Calculated properties

With r2SCAN, we obtain for Co3Rh (space group P63/mmc) an average QTAIM charge of Co of 0.18 e and an average QTAIM charge of Rh of -0.53 e.

Calculations on C$_{12}$H$_{34}$Cl$_{2}$N$_{4}$O$_{2}$P$_{2}$Pt (space group P$\bar{1}$) with r2SCAN+rVV10 yield a stiffness matrix element C$_{45}$ of -2.1 GPa, a stiffness matrix element C$_{46}$ of 2.3 GPa and a stiffness matrix element C$_{56}$ of -0.3 GPa.

Calculations on InBrCl$_{2}$ (space group P$\bar{1}$) with r2SCAN+rVV10 yield an average QTAIM charge of In of 1.67 e, an average QTAIM charge of Br of -0.49 e and an average QTAIM charge of Cl of -0.59 e.

Calculations on SrMn$_{2}$O$_{4}$ (space group Pbcm) with r2SCAN+U yield a shortest Mn–O bond length of 1.90 angstrom and a shortest Sr–O bond length of 2.43 angstrom.

Calculations on La$_{2}$Sc$_{3}$Ga$_{4}$ (space group P2$_{1}$/c) with r2SCAN yield a plasma energy of 1.55 eV, an rms Fermi velocity ⟨v_F²⟩^(1/2) of 1.90 ×10⁵ m/s, a bulk resistivity × electron mean free path of 41.9 ×10⁻¹⁶ Ω m², a minimum plasma frequency of 1.22 eV, a plasma frequency along the direction where it is highest of 1.70 eV and a resistivity × MFP along the best axis of 35.7 ×10⁻¹⁶ Ω m².

Calculations on MgIrPtZn (space group F$\bar{4}$3m) with r2SCAN yield an average QTAIM charge of Mg of 1.63 e, an average QTAIM charge of Ir of -1.09 e, an average QTAIM charge of Pt of -1.12 e and an average QTAIM charge of Zn of 0.58 e.

Calculations on Ba$_{3}$Ti$_{2}$O$_{7}$ (space group I4/mmm) with HSE06 yield a calculated smallest direct gap of 3.42 eV and a calculated band gap with SOC of 3.39 eV.

With r2SCAN+U, we obtain for Co$_{3}$TeO$_{8}$ (space group P1) an electron effective mass of 6.20 m_0.

With r2SCAN, we obtain for HfSe (space group P6$_{3}$/mmc) a Fermi-level density of states g(E$_{F}$) in the presence of SOC of 0.26 per eV per atom.

Calculations on Ni$_{2}$TeSe (space group Amm2) with r2SCAN yield a shortest Ni–Se bond length of 2.38 angstrom and a shortest Ni–Te bond length of 2.51 angstrom.

Calculations on SiSe2 (space group I4/mcm) with r2SCAN+rVV10 (remark: elastically unstable) yield a density of 3.42 g/cc. As measured, SiSe2 (phase not stated) has a density of 3.665 g/cm³.

Calculations on Ba6RhN2I3 (space group C2/m) with r2SCAN+rVV10 yield a Rh-site V$_{zz}$ of -2.61 ×10²¹ V/m², a quadrupole asymmetry parameter for rhodium of 0.03, a N-site V$_{zz}$ of 0.93 ×10²¹ V/m², a quadrupole asymmetry parameter for nitrogen of 0.04, a N quadrupolar coupling constant C$_{Q}$ (absolute value) of 0.460 MHz and a highest NQR transition frequency for N of 0.349 MHz.

Calculations on Co$_{7}$Ni$_{3}$ (space group Amm2) with r2SCAN yield a stiffness matrix element C$_{44}$ of 166 GPa, a stiffness matrix element C$_{55}$ of 168 GPa and a stiffness matrix element C$_{66}$ of 140 GPa.

Calculations on TaW4Ir5 (space group P4/mmm) with r2SCAN yield a calculated band gap with SOC of 0.00 eV.

Calculations on Au2SnSb (space group P4/mmm) with r2SCAN yield a wavelength of the reflectance dip of 630 nm and a dip reflectivity R$_{dip}$ of 77 %.

Calculations on Tl$_{4}$Bi$_{3}$InS$_{8}$ (space group R$\bar{3}$m) with r2SCAN+rVV10 yield an occupation n_5s per In atom of 1.0, an occupied In 5s band center relative to the valence band maximum of -6.50 eV, an occupation n_5p per In atom of 1.5, an occupation n_3p per S atom of 4.6 and an occupied S 3p band center relative to the valence band maximum of -2.84 eV.

With r2SCAN, we obtain for LaCeNi$_{2}$Ge$_{4}$ (space group Amm2) a shortest Ni–Ge bond length of 2.32 angstrom, a shortest Ce–Ge bond length of 3.14 angstrom and a shortest La–Ge bond length of 3.19 angstrom.

With r2SCAN, we obtain for Mg$_{2}$Ir$_{5}$AlB$_{2}$ (space group P4/mbm) a rigidity modulus of 124 GPa, a Young's modulus of elasticity of 317 GPa, a Poisson's ratio of 0.27, a density of 13.7 g/cc, a K of 234 GPa and an elastic anisotropy index Aᵁ of 0.11.

With r2SCAN, we obtain for K$_{2}$Na$_{2}$IrO$_{4}$ (space group P2$_{1}$/c) a K/μ of 2.40, a v$_{l}$ of 4.23 km s⁻¹, a sound velocity v$_{T}$ (shear mode) of 2.19 km s⁻¹, a Debye velocity of 2.45 km s⁻¹, a T$_{Debye}$ of 291 K and a κ$_{min}$ of 0.76 W m⁻¹ K⁻¹.

Calculations on the 193Ir Mössbauer spectrum of Co$_{4}$NiIr$_{3}$ (space group C2/m) with r2SCAN yield an average isomer shift relative to Ir metal of 0.52 mm/s.

With r2SCAN, we obtain for Pd$_{5}$Sn$_{7}$ (space group I4mm) an average volume per atom of 21.1 Å3/atom.

With r2SCAN+rVV10, we obtain for WTe$_{2}$ (space group P$\bar{6}$m2) an E above hull of 65 meV/atom, an E$_{coh}$ of 4.52 eV atom⁻¹, a density of 8.59 g/cc and a formation enthalpy with spin-orbit coupling of -0.019 eV atom⁻¹. When WTe2 (Pmn21) is measured, the formation enthalpy is -38 kJ/mol (single crystal, 298.15 K, fluorine combustion calorimetry). When WTe2 (orthorhombic, Pmn21) is measured, the density is 9.49 g/cm³.

Calculations on the 237Np Mössbauer spectrum of NaTl2NpBr6 (space group P21/c) with r2SCAN yield a neptunium isomer shift referenced to NpAl$_{2}$ of 29 mm/s.

Calculations on La$_{2}$Ni$_{9}$Al$_{16}$ (space group Immm) with r2SCAN yield an average QTAIM charge of La of 1.40 e, an average QTAIM charge of Ni of -2.83 e and an average QTAIM charge of Al of 1.42 e.